[hybrid DFT (HSE06)] WGaI6 in F-43m: volume = 43 Å³ per atom
[r2SCAN+D3(BJ)] TiSn2S2Te2Se2 in C2/m, -3% biaxial strain in the (100) plane: volume = 26 Å³ per atom
[PET-OMat-S (machine-learned potential)] tetragonal In4Al2Sb3As3 in P-4m2, under biaxial strain of +1.2% in the (001) plane: volume = 31 Å³ per atom
[PET-OMat-S (machine-learned potential)] tetragonal Rb3MnO4 in I-42m: volume = 22 Å³ per atom
[DFT (PBEsol)] tetragonal PtNi2Cu2Al5 in P4mm: volume = 13 Å³ per atom
[PET-OMAD-S (machine-learned potential)] HgGeS in Pmn21: volume = 22 Å³ per atom
[MACE-MPA-0 (machine-learned potential)] orthorhombic HfSc2Pt2Ag3 in Amm2: volume = 19 Å³ per atom
[DFT (r2SCAN)] Ga5Al3As8 in Amm2: volume = 23 Å³ per atom